compound, symmetry, system, functional, electron affinity [eV]
potassium zinc phosphide (KZn4P3), R-3m, "(11-20) surface plane, 4.0 Å film", PBEsol, 2.6
barium indium aluminum telluride (BaInAlTe4), P4/nbm, "(100) surface plane, 12.8 Å film", HISS+SOC, 3.9
CdAs2, P41212, "(001) surface, 15.4 Å film", WC, 3.4
hafnium titanium selenide (Hf2TiSe6), -, 2D sheet, r2SCAN+D3(BJ)-ATM, 5.2
lithium barium gallium phosphide (LiBaGaP2), C2/m, "(100) surface plane, 5.4 Å film", HSE12, 2.4
Lu2TlF7, Cmmm, "(100) surface, 6.9 Å film", PBEsol, 2.4
magnesium carbide (MgC2), -, "(110)-oriented film, about 14 Å thick, with Ge for the outermost C", PBEsol, 4.0
(010)-oriented GaAlSSe2 surface, Cc, 17.2 Å film, HSE12s+SOC, 3.6